Task: estimate the optB86b-vdW result for trigonal Hg3IrF6 (P-31m, no. 162).
Answer: mass density 9.26 g cm⁻³, E_compound − E_competing phases 92 meV per atom and density of states at the Fermi energy 0.99 per eV per atom

Q: What does r2SCAN give for tetragonal SrMgHg2 (P4/mmm, no. 123)?
A: The mass density is 8.37 g cm⁻³, the E_compound − E_competing phases is 58 meV per atom, the cohesive energy is 1.51 eV atom⁻¹ and the density of states at the Fermi energy is 0.48 per eV per atom.

Task: estimate the r2SCAN result for tetragonal Pd5Cu2In (P4/mmm, no. 123).
Answer: mass density 11.00 g cm⁻³, E_compound − E_competing phases 13 meV per atom, cohesive energy 4.14 eV atom⁻¹ and density of states at the Fermi energy 0.47 per eV per atom

Q: What does r2SCAN+D3 give for cubic BaGa3SCl3 (Pm-3m, no. 221)?
A: The mass density is 3.54 g cm⁻³ and the E_compound − E_competing phases is 479 meV per atom.

Q: What does r2SCAN+rVV10 give for zincblende ZnSe (F-43m, no. 216)?
A: The mass density is 5.34 g cm⁻³, the E_compound − E_competing phases is -494 meV per atom and the cohesive energy is 3.02 eV atom⁻¹.
Measurements on it find a density of 5.26 g/cm³ (300 K) and a cohesive energy of 2.58 eV per atom (printed per chemical bond, four bonds per atom pair).

Task: estimate the r2SCAN result for monoclinic Na4CaIn2 (C2/m, no. 12).
Answer: mass density 2.93 g cm⁻³, E_compound − E_competing phases 83 meV per atom, cohesive energy 1.77 eV atom⁻¹ and density of states at the Fermi energy 0.37 per eV per atom

Task: estimate the PBEsol result for monoclinic Bi2HgSe2Cl4 (C2/m, no. 12).
Answer: mass density 6.41 g cm⁻³

Q: What does r2SCAN+rVV10 give for orthorhombic TlBi(IO3)4 (P21212, no. 18)?
A: The mass density is 6.61 g cm⁻³, the E_compound − E_competing phases is 8 meV per atom and the cohesive energy is 3.08 eV atom⁻¹.

Q: What does r2SCAN give for ScTc (Pmma)?
A: The mass density is 6.92 g cm⁻³, the E_compound − E_competing phases is 234 meV per atom, the cohesive energy is 5.17 eV atom⁻¹ and the density of states at the Fermi energy is 1.21 per eV per atom.

Q: What does r2SCAN give for cubic CdZn2 (Fd-3m, no. 227)?
A: The mass density is 8.13 g cm⁻³, the E_compound − E_competing phases is 45 meV per atom and the density of states at the Fermi energy is 0.26 per eV per atom.

Q: What does r2SCAN+rVV10 give for KNaTeO3 (R3c)?
A: The mass density is 3.91 g cm⁻³, the E_compound − E_competing phases is 49 meV per atom and the cohesive energy is 3.81 eV atom⁻¹.

Q: What does vdW-DF-cx give for orthorhombic TlHS (Pnma, no. 62)?
A: The mass density is 6.43 g cm⁻³.

Task: estimate the r2SCAN+rVV10 result for monoclinic HgVO3 (C2/m, no. 12).
Answer: mass density 6.57 g cm⁻³, E_compound − E_competing phases 19 meV per atom and cohesive energy 4.74 eV atom⁻¹

Q: What does r2SCAN+U give for rhombohedral CoPtO2 (R-3m, no. 166)?
A: The mass density is 11.57 g cm⁻³, the E_compound − E_competing phases is -46 meV per atom and the density of states at the Fermi energy is 0.09 per eV per atom.

Task: estimate the r2SCAN+rVV10 result for cubic ThHO (F-43m, no. 216).
Answer: mass density 9.67 g cm⁻³, cohesive energy 6.09 eV atom⁻¹ and density of states at the Fermi energy 0.584 per eV per atom

Task: estimate the r2SCAN result for α-Si3N4.
Answer: mass density 3.19 g cm⁻³, E_compound − E_competing phases -497 meV per atom and cohesive energy 6.02 eV atom⁻¹
Measurements on Si3N4 (P31c) find a density of 3.2 g/cm³ (α, ceramic, hot pressed) and a cohesive energy of 3993.2 kJ/mol (α).

Task: estimate the r2SCAN+rVV10 result for Na2CdSe2 (P3m1).
Answer: mass density 4.28 g cm⁻³, E_compound − E_competing phases 32 meV per atom and cohesive energy 2.84 eV atom⁻¹

Q: What does r2SCAN give for Rb2SbSiF9 (R3m)?
A: The mass density is 4.07 g cm⁻³, the E_compound − E_competing phases is 46 meV per atom and the cohesive energy is 4.36 eV atom⁻¹.

Task: estimate the PBEsol result for hexagonal Ti2AsSe (P-6m2, no. 187).
Answer: mass density 6.21 g cm⁻³ and density of states at the Fermi energy 0.77 per eV per atom

Task: estimate the r2SCAN result for cubic NbTcRhGa (F-43m, no. 216).
Answer: mass density 10.16 g cm⁻³, cohesive energy 5.80 eV atom⁻¹ and density of states at the Fermi energy 0.047 per eV per atom

Task: estimate the r2SCAN result for hexagonal YRh6B4 (P-6m2, no. 187).
Answer: mass density 9.51 g cm⁻³, E_compound − E_competing phases 219 meV per atom, cohesive energy 6.00 eV atom⁻¹ and density of states at the Fermi energy 0.35 per eV per atom

Q: What does r2SCAN give for rhombohedral Li8ZrO6 (R-3, no. 148)?
A: The mass density is 3.04 g cm⁻³, the E_compound − E_competing phases is -2 meV per atom and the cohesive energy is 4.74 eV atom⁻¹.
As measured, it has a density of 2.99 g/cm³.

Q: What does r2SCAN+rVV10 give for tetragonal NbGeAs (P4/nmm, no. 129)?
A: The mass density is 7.88 g cm⁻³, the E_compound − E_competing phases is 3 meV per atom, the cohesive energy is 5.17 eV atom⁻¹ and the density of states at the Fermi energy is 0.30 per eV per atom.

Q: What does r2SCAN+rVV10 give for orthorhombic MgS (Cmmm, no. 65)?
A: The mass density is 2.51 g cm⁻³ and the cohesive energy is 4.08 eV atom⁻¹.
Experiment gives MgS (Fm-3m) a cohesive energy of 185 kcal/mol (six-coordinate structure). Experiment gives MgS (cubic, Fm-3m) a density of 2.68 g/cm³ (theoretical density).

Task: estimate the r2SCAN result for trigonal LuAlF6 (P312, no. 149).
Answer: mass density 5.23 g cm⁻³, E_compound − E_competing phases 47 meV per atom and cohesive energy 5.73 eV atom⁻¹

Q: What does r2SCAN give for orthorhombic Rb2SrGeSe4 (P21212, no. 18)?
A: The mass density is 3.81 g cm⁻³, the E_compound − E_competing phases is 105 meV per atom and the cohesive energy is 3.42 eV atom⁻¹.

Q: What does r2SCAN give for SrHf4(PO4)6 (R-3)?
A: The mass density is 4.48 g cm⁻³, the E_compound − E_competing phases is -19 meV per atom and the cohesive energy is 6.37 eV atom⁻¹.

Q: What does PBEsol give for tetragonal ZrTiN2 (P4/mmm, no. 123)?
A: The mass density is 6.49 g cm⁻³ and the density of states at the Fermi energy is 0.40 per eV per atom.

Task: estimate the r2SCAN result for purple plague (AuAl2) (Fm-3m, no. 225).
Answer: mass density 7.68 g cm⁻³, E_compound − E_competing phases -183 meV per atom, cohesive energy 4.02 eV atom⁻¹ and density of states at the Fermi energy 0.29 per eV per atom
As measured, it has a density of 7.5 g/cm³ (C1).

Q: What does r2SCAN give for trigonal Gd2SnO2Br4 (P-3m1, no. 164)?
A: The mass density is 5.54 g cm⁻³, the E_compound − E_competing phases is 61 meV per atom and the cohesive energy is 4.81 eV atom⁻¹.

Q: What does r2SCAN give for rhombohedral perovskite BiAlO3?
A: The mass density is 8.47 g cm⁻³, the E_compound − E_competing phases is 53 meV per atom and the cohesive energy is 5.14 eV atom⁻¹.
As measured, it has a density of 8.201 g/cm³ (perovskite, from unit-cell volume).

Q: What does r2SCAN give for orthorhombic RbY2AuTe4 (Cmcm, no. 63)?
A: The mass density is 6.06 g cm⁻³, the E_compound − E_competing phases is 42 meV per atom and the cohesive energy is 4.02 eV atom⁻¹.